When Ta/H-terminated diamond(111) is calculated with r²SCAN, the interface energy is 1.56 J m⁻².
When Cd/InAs(110) is calculated with r²SCAN with HSE06 band edges (remark: this method failed a lab check: a barrier's change between two contacts on one III–V crystal; this method failed a lab check: a barrier's change between two nitrides or other such compounds on Si or Ge), the electron injection barrier is -0.20 eV and the hole injection barrier is 0.45 eV.